First-principles data

| Formula | Case | Theory | Remark | Harmonic vibrational wavenumber ν̃ [1/cm] |
|---|---|---|---|---|
| hydroxylated monoclinic HfO2(-111), with 2.3 terminal OH and 2.3 bridging OH per nm² | gain peak (mostly the symmetric C-H stretch of CH3 bonded to C; the higher in wavenumber of 2 such) in the infrared difference spectrum (after less before, reacting groups only, field normal to the surface, 20 cm-1 line width) of the step O-H* + GaEt3 → O-GaEt2* + C2H6, 1.3 nm² cell | r2SCAN+rVV10 | such values missed their lab check in r2SCAN+rVV10; the product may have lower forms | 2995 |
| Ru(0001) with no preadsorbed species | band of the wag of H bonded to Ru and Si (the higher in wavenumber of 2 such; one mode per cell) at the reacting site before the step SiH3* → SiH2* + H* (earlier: SiH4 dissociates at its bond to H), 1.0 nm² supercell | rev-vdW-DF2 | such values missed their lab check in r2SCAN+rVV10; other bonds also changed, which the equation doesn't show | 367 |